Calculated properties

SrTi(BO3)2 (P6_3/m) / HSE06 / computed smallest valence-to-conduction band separation at the same k-point 4.90 eV
SrCO3 (Pnma) / GGA-PBE / computed smallest valence-to-conduction band separation at the same k-point 4.66 eV
RbB6 (Pm-3m) / r²SCAN / density ρ 3.23 g cm⁻³ / formation energy with respect to competing phases -9 meV atom⁻¹ / energy of cohesion 5.42 eV/atom / DOS at the Fermi level 0.19 per eV per atom
CsTaB2O6 (Cm) / HSE06 / computed energy band gap 4.9 eV
RbSnI3 (Pnma) / GGA-PBE / magnetic moment 0.0 Bohr magnetons per atom
Li5Fe3Al2O10 (Pm) / r2SCAN+U / formation energy from the elements -2.4 eV/atom
LiYVO4 (P-42_1m) / r2SCAN+U / formation energy from the elements -3.0 eV/atom
CsTiBr4 (Cmcm) / r2SCAN+U+rVV10 / formation energy from the elements -1.6 eV/atom